PtAl<sub>2</sub> intermetallic in Fm-3m, no. 225, fluorite-type structure, in shear on (111) along [1-10], other stresses relaxed / r²SCAN (remark: past the first instability in r2SCAN) / strain perpendicular to the slip plane at a shear strain of 10.5% -1.7 % / strain perpendicular to the slip plane at a shear strain of 11.4% -2.0 % / strain perpendicular to the slip plane at a shear strain of 12.2% -2.4 % / strain perpendicular to the slip plane at a shear strain of 14% -3.5 %
aqueous cleavage of the Si-O bond of Si(OH)F2-OH by two HF, 3 further explicit waters, etchant at 1 mol/L, its parts already together, associative path / ωB97M-V/C-PCM//B3LYP-D4 (remark: this method missed its lab check; the change with temperature is unreliable) / log10 of the pseudo-first-order Eyring rate constant per bond in s⁻¹ at 80 °C and 1 mol/L preassociated etchant 3.6
amorphous InGaZnO_x (In/Ga/Zn molar ratio 3/2/1), H atom (of a hydroxyl; nearest O at 0.979 and 1.97 Å; its O has Ga at 2.07 Å (which has 4 O), In at 2.20 Å (6 O), In at 2.26 Å (7 O)) at interstitial H (charge -1; as a hydroxyl; nearest metals Ga at 2.6 Å, Ga at 2.6 Å, In at 2.6 Å, Ga at 2.6 Å and In at 2.7 Å) / r²SCAN (remark: such values missed their lab check, which had only other elements; a learned potential made the glass; it may ionize in a larger cell; metals trap two of the electrons, and in HSE06 such forms are almost never as stable as charge +1) / ²H C_Q 0.254 MHz / η<sub>Q</sub> 0.04
aqueous cleavage of the Ti-N bond of Ti(OOH)(OH)2-NHTi(OH)3 (a cluster model of titanium nitride in peroxide) by HCl, 3 further explicit waters, etchant at 1 mol/L, its parts already together, a path on which the metal first binds the new group / ωB97M-V/SMD//B3LYP-D4 (remark: this method missed its lab check; includes the metal's uptake of water; the metal may hold too few waters; forms with a further bridge, which can be much lower, were left out) / relative electronic energy of the pre-reactive complex (separated reactants set to zero) -134.4 kJ/mol / ΔE‡_el (separated reactants → TS1, Ti-Cl bond formation) -106.5 kJ/mol / electronic energy of the intermediate (bond intact, new non-water ligand on the metal) relative to separated reactants -119.7 kJ/mol / electronic energy of the post-reactive complex measured from the reactants at infinite separation -190.0 kJ/mol
Si(111), with one H on each top Si atom, etch step (*Si)SiBr3 + Br(g) → *Si• + SiBr4(g) (Br• breaking the last Si-Si back bond; once the site has reacted with 2 HBr), 1.15 nm² cell / RPBE//r2SCAN+rVV10 (remark: not checked against measurements; its electronic state is in doubt; the path was followed in a higher electronic state) / desorption energy of the gaseous reaction product -0.28 eV
β-Si3N4(0001) with 6.0 NH2 and 6.0 NH per nm², band of the wag of NH2 bonded to Hf and Si (the 3rd highest in wavenumber of 3 such; one mode per cell) at the reacting site before the step N-HfCl3* + N2H4 → N-HfCl2(NHNH2)* + HCl (earlier: HfCl4 binds at N-H and loses Cl as HCl), 1.5 nm² cell / r2SCAN+rVV10 (remark: such values missed their lab check in r2SCAN+rVV10; less sure, as it couples to atoms that were held) / harmonic frequency 741 1/cm / harmonic wavenumber ν̃ of the deuterated analogue (D instead of H) 568 1/cm
polar o-HfO<sub>2</sub> with 12.5% of the cations replaced by Ce, (001) film at -2% biaxial strain, one quasi-random Hf28Ce4O64 cell, uniform polarization reversal with oxygen crossing the cation planes, through Pbcm / r2SCAN+rVV10 (remark: not checked against measurements) / energy barrier to polarisation reversal, ΔE<sub>b</sub> 147.0 meV per formula unit / end-point energy difference of the switching path (final minus initial) at fixed dopant arrangement -0.2 meV per formula unit / P<sub>sp</sub> (half the switching charge along c) 71.1 μC cm⁻²
m-ZrO<sub>2</sub>, arsenic substitutional on oxygen, threefold O site, charge +5, As relaxed off the site, like an interstitial beside a vacancy, no free-carrier scattering, 1e20 defects/cm³, 300 K, relaxation-time approximation / HSE06 (partly with r2SCAN force constants) + T-matrix and Boltzmann transport (remark: the same calculation in r2SCAN missed its lab check on dopants that give free carriers; the defect's scattering is probably a little low; the host's anharmonic force constants fit less well than usual) / upper cutoff frequency for 50% of the cumulative phonon thermal conductivity 2.7 THz / Λ<sub>ph</sub> at 50% cumulative κ<sub>ph</sub> 16 nm